Simulation summary

With r2SCAN+rVV10, we obtain for the removal of one surface atom as GeBr2(g) on initially bare Ge(100), with buckled dimers (p(2×2)), after adsorbing 1.6 Br per nm² (1.28 nm² cell) (remark: not checked against measurements; an upper bound) an energy required for removal at the least strongly held site found, any ligands being taken from the surface of 3.98 eV.
Calculations on the removal of one surface atom as SiF2(g) on Si(110):H with one H on every top-layer Si atom, after uptake of 3.2 HF per nm² (surface area of 1.25 nm² per cell) with HSE06//r2SCAN+rVV10 (remark: not checked against measurements; a rebuilt layer, which a real surface needn't reach; an upper bound) yield an energy required for removal at the least strongly held site found, any ligands being taken from the surface of 1.85 eV.
With r2SCAN+rVV10, we obtain for the removal of one surface atom as SiF3(g) on Si$_{0.5}$Ge$_{0.5}$(100)-(2×1) surface with one H on each dimer atom, after F has replaced 4.9 H per nm² (surface area of 1.23 nm² per cell) (remark: not checked against measurements; a rebuilt layer, which a real surface needn't reach; an upper bound; one random arrangement of the alloy) an energy required for removal at the least strongly held site found, any ligands being taken from the surface of 3.02 eV.
With RPBE//r2SCAN+rVV10, we obtain for the removal of one surface atom as H2O(g) on hydroxylated m-HfO$_2$(001) (7.6 bridging OH/nm²) after adsorption of 5.7 HF/nm² (surface area of 1.05 nm² per cell) (remark: not checked against measurements; a rebuilt layer, which a real surface needn't reach; an upper bound) an energy required for removal at the least strongly held site found, any ligands being taken from the surface of 0.08 eV.
Calculations on the removal of one surface atom as Cu(g) on initially bare Cu(100), after adsorbing 3.9 N per nm² (1.01 nm² cell) with rev-vdW-DF2//r2SCAN+rVV10 (remark: not checked against measurements; an upper bound) yield an energy required for removal at the least strongly held site found, any ligands being taken from the surface of 4.19 eV.
With rev-vdW-DF2//r2SCAN+rVV10, we obtain for the removal of one surface atom as ZnCl2(g) on (10$\bar{1}$0)-oriented wurtzite ZnO with 3.0 HCl/nm² adsorbed on a previously adsorbate-free surface (surface area of 1.34 nm² per cell) (remark: not checked against measurements; an upper bound) an energy required for removal at the least strongly held site found, any ligands being taken from the surface of 3.14 eV.
With HSE06//r2SCAN+rVV10, we obtain for the removal of one surface atom as SiF4(g) on rearranged OH-bearing amorphous SiO$_2$ slab with 4.1 F atoms per nm² in place of OH (surface area of 1.45 nm² per cell) (remark: not checked against measurements; a rebuilt layer, which a real surface needn't reach; an upper bound; one patch of a glass that a learned potential made) an energy required for removal at the least strongly held site found, any ligands being taken from the surface of 8.32 eV.
Calculations on the removal of one surface atom as IrBr3(g) on Br-covered Ir(111) at a coverage of 5.2 Br atoms/nm², starting from the clean surface (surface area of 0.76 nm² per cell) with rev-vdW-DF2//r2SCAN+rVV10 (remark: not checked against measurements; an upper bound) yield an energy required for removal at the least strongly held site found, any ligands being taken from the surface of 7.94 eV.
With r2SCAN+rVV10, we obtain for the removal of one surface atom as AlCl3(g) on Cl-covered Al(100) at a coverage of 12.6 Cl atoms/nm², starting from the clean surface (surface area of 1.27 nm² per cell) (remark: not checked against measurements; a rebuilt layer, which a real surface needn't reach; an upper bound) an energy required for removal at the least strongly held site found, any ligands being taken from the surface of 1.27 eV.
Calculations on the removal of one surface atom as AlCl3(g) on α-Al$_2$O$_3$(0001) bearing 15.3 bridging OH groups per nm², after uptake of 4.4 HCl per nm² (surface area of 1.37 nm² per cell) with rev-vdW-DF2//r2SCAN+rVV10 (remark: not checked against measurements; an upper bound) yield an energy required for removal at the least strongly held site found, any ligands being taken from the surface of 3.49 eV.
With rev-vdW-DF2//r2SCAN+rVV10, we obtain for the removal of one surface atom as Mo(g) on N-covered Mo(110) at a coverage of 4.8 N atoms/nm², starting from the clean surface (surface area of 0.84 nm² per cell) (remark: not checked against measurements; an upper bound) an energy required for removal at the least strongly held site found, any ligands being taken from the surface of 7.32 eV.
With HSE06//r2SCAN+rVV10, we obtain for the removal of one surface atom as H2O(g) on initially clean amorphous InGaZnO$_4$ after adsorption of 6.0 HF/nm² (surface area of 1.16 nm² per cell) (remark: not checked against measurements; a rebuilt layer, which a real surface needn't reach; an upper bound; one patch of a glass that a learned potential made) an energy required for removal at the least strongly held site found, any ligands being taken from the surface of 1.39 eV.